Simulation summary

Compound	System	Method	Kinetic energy of the NH2 centre-of-mass motion normal to the surface after 6.89 fs [eV]	Kinetic energy of the NH2 centre-of-mass motion normal to the surface after 14.95 fs [eV]	Kinetic energy of the NH2 centre-of-mass motion normal to the surface after 25.42 fs [eV]	Kinetic energy of the NH2 centre-of-mass motion normal to the surface after 38.92 fs [eV]	Kinetic energy of the NH2 centre-of-mass motion normal to the surface after 55.42 fs [eV]	Kinetic energy of the NH2 centre-of-mass motion normal to the surface after 73.42 fs [eV]
AlN(10-10), with one NH2 on each top Al and one H on each top N	recoil ejection of NH2 from the surface, kick along the outward normal to the group NH2 as a whole, which has 1 N-Al bond to the surface and whose N lies 0.77 Å below the highest atom, 0.93 nm² cell at 0 K, one trajectory after a recoil of 5.448 eV	r2SCAN molecular dynamics	4.21	2.62	1.43	0.87	0.65	0.51